rigid-ion Morse (force field) predicts that Zr₄Ba₂CaSrO₁₂ (space group I4/mmm, no. 139) (remark: doubtful: the cell and its end members may not have kept one structure) has a ΔE_mix vs. P4/mmm SrBaZr₂O₆ and P4/mmm CaBaZr₂O₆ of 0.405 meV/atom.